Computed values

Formula	Space group	Functional	Result
Li₆Tl₂P	No. 65	r2SCAN	density 4.86 g/cm^3; energy above the lowest-energy combination of other phases 55 meV per atom; atomization energy per atom 2.34 eV per atom; electronic density of states at the Fermi level N(EF) 0.23 per eV per atom
AlAsO₃	No. 62	r2SCAN	density 5.05 g/cm^3; energy above the lowest-energy combination of other phases 250 meV per atom; atomization energy per atom 5.04 eV per atom